Simulation summary

MACE-MPA-0 (machine-learned potential) predicts that Y2Sc3N5 (C2/m) (+0.8% [100] uniaxial strain) has an energy relative to the unstrained structure of 0.953 meV/atom and a uniaxial stress (tension positive) of 2.965 GPa.
PET-MAD-S 1.6 (machine-learned potential) predicts that a two-dimensional structure of AuBr (+6% in-plane uniaxial strain perpendicular to the shortest lattice vector, other dimensions fixed) has an energy relative to the unstrained structure of 5.573 meV/atom and a σ_2D (uniaxial, tensile positive) of 0.572 N/m.
GFN1-xTB (tight binding) gives beta-SiC (-1% (111) biaxial strain) an energy relative to the unstrained structure of 3.522 meV/atom and a direction-averaged in-plane stress σ_ip (positive for tension) of -5.092 GPa.
DFT-PBE predicts that InGaAs2 (P3m1) (-2% (10-10) biaxial strain) has an energy relative to the unstrained structure of 7.917 meV/atom and a direction-averaged in-plane stress σ_ip (positive for tension) of -2.352 GPa.